Simulation summary

We ran optB86b-vdW on hafnium at the zirconium position (HfZr) in ZrS (P4/nmm, tetragonal) (1 out of 16) (remark: doubtful: it includes the strain energy of another functional's geometry) and found that its energy of substitution is 0.44 eV.
When the (010) surface of Pb4SnS4Se (Imm2) (8.9 Å film) is calculated with HSE06, the E_vac − E_CBM is 3.35 eV.
We ran r2SCAN on TaNb3C5 (Cm) and found that its cell volume per atom is 12.2 A^3/atom.
We ran r2SCAN+rVV10 on substitutional palladium (PdW) (12-fold site) in β-W (1 out of 32) and found that its energy of substitution is 0.42 eV.
When Sb substituting for Te (site 2 of 2) in Pt2S2SeTe (P3m1) (1 in 6) is calculated with MS1, the electronic DOS in a window of about ±0.4 eV centered on the Fermi energy is 0.173 states/eV per atom.
We ran PBEsol on the (110) surface of Pb4SSe2Te (P4/mmm) (12.3 Å film) and found that its surface energy γ is 0.13 J m⁻².
We ran HSE06 on zirconium at the tantalum position (ZrTa) (14-fold site) in Ta4Mo3 (I4/mmm, tetragonal) (1 out of 20) and found that its electronic DOS in a window of about ±0.4 eV centered on the Fermi energy is 0.794 states/eV per atom.
When a neutral lithium interstitial defect (Li_i) in ordered Cd0.125Zn0.875S0.75Te0.25 (Cm, monoclinic) (32-atom cell, chemical potentials of the pure elements) is calculated with LDA (remark: doubtful: it includes the strain energy of another functional's geometry), the ΔEf is 0.07 eV.
We ran r2SCAN on the (11-20) face of Ti2AgAl3 (P3m1, trigonal) (thickness t = 7.3 Å) and found that its workfunction is 3.84 eV.
When a neutral Cu vacancy in Ag5Cu (P4/mmm) (24-atom cell, Cu-rich) is calculated with PBEsol, the ΔEf is 0.65 eV.
When a neutral iridium vacancy defect (VIr) (next to 4 Ir and 8 Nb) in Nb4Ir3Rh (Pmmm, orthorhombic) (calculated in a cell of 32 atoms) is calculated with PBEsol, the electronic DOS in a window of about ±0.4 eV centered on the Fermi energy is 0.842 states/eV per atom.
We ran PBEsol on cobalt at the rhodium position (CoRh) in AgRhF4 (P2_1/c, monoclinic) (1 out of 4) (remark: doubtful: the moment doesn't fit the electron count, so bands are partly filled on this k-mesh) and found that its total spin moment per cell is 3.751 Bohr magnetons and its highest spin magnetic moment among all atomic sites is 2.794 Bohr magnetons.
We ran PBEsol on V2AgGa (P2_1/m, monoclinic) and found that its speed of sound (shear waves, polycrystal) is 2.647 km/s and its θD from the mean sound velocity is 363.0 K.
When SrTa3O6 (R3m, rhombohedral) is calculated with vdW-DF-C09, the electronic DOS in a window of about ±0.4 eV centered on the Fermi energy is 0.411 states/eV per atom.
We ran HSE06 on a neutral germanium antisite on the iridium site (GeIr) in IrGeP (Pmn2_1, orthorhombic) (calculated in a cell of 24 atoms) and found that its computed energy separation between the highest filled and lowest empty states is 0.000 eV.
We ran HSE06 on WRh2Co (Ama2) and found that its electronic DOS in a window of about ±0.2 eV centered on the Fermi energy is 0.400 states/eV per atom, its near-EF spin polarization is 27.92 % and its highest spin magnetic moment among all atomic sites is 1.933 Bohr magnetons.
We ran r2SCAN+D3(BJ) on a free-standing 2D crystal of ZrP2O6F2 (P-3m1, trigonal) (thickness of 2 layers) and found that its E_vac − E_CBM is 3.49 eV.
We ran MACE-MPA-0 (machine-learned potential) on Ru3Co2Ni2 (R-3m, rhombohedral) and found that its cell volume per atom is 12.4 A^3/atom.
We ran PBEsol on RaI4 (P-1, triclinic) and found that its cell volume per atom is 42.5 A^3/atom.
We ran LDA on the (111) surface of Ni6In2N (Fm-3m) (8.7 Å film) and found that its workfunction is 4.87 eV.
We ran rVV10 on germanium at the gallium position (GeGa) (next to 1 Ga and 3 Se) in ordered In0.5Ga0.5Se0.75Te0.25 (P1, triclinic) (1 out of 8) and found that its computed energy separation between the highest filled and lowest empty states is 0.000 eV.
When beta-PbO2 (P4_2/mnm, tetragonal) is calculated with HSE06, the computed widest band gap in the vicinity of the Fermi level is 0.396 eV and the computed energy separation between the highest filled and lowest empty states is 0.396 eV. Experimentally, it has an optical gap of 1.7 eV (β).
When the (110) face of wolframite-type ScTaO4 (thickness t = 7.3 Å) is calculated with TASK, the computed min. direct gap is 4.625 eV.
When the (10-10) face of Mg3ZnAl3Ge2 (P-62m, hexagonal) (thickness t = 11.7 Å) is calculated with HSE06 (remark: doubtful: it includes the strain energy of another functional's geometry), the surface energy γ is 0.78 J m⁻².